Calculated properties

Compound  Case  Method  Carbon-13 contact hyperfine coupling [MHz]  Axial component b of the carbon-13 hyperfine tensor (A∥ = a + 2b) [MHz]  Local spin population from Voronoi analysis [electrons]  net s-electron spin within the atom's projector augmented-wave sphere [electrons]  p-orbital spin population in the atom's PAW sphere [electrons]
4H-silicon carbide  As-for-Si substitution neighboring a C-site vacancy, 4H polytype, charge 0, spin 1/2, on the hexagonal site of Si and the quasi-cubic site of C, about Cs symmetry, nucleus: C with 4 Si at 1.88 to 1.89 Å, 1.88 Å from the atom with the most spin  HSE06  33.0  3.92  0.045  0.005  0.019